Simulation summary

compound & symmetry & case & method & result \\
\hline
Ca₂Ni (010) surface & Pnma & 7.9 Å film & HSE12s & theoretical band gap 0.00 eV \\
strontium digermanide (112̄0) surface & R3̄m & 8.2 Å film & PBEsol+D3(BJ) & ionization energy 2.99 eV \\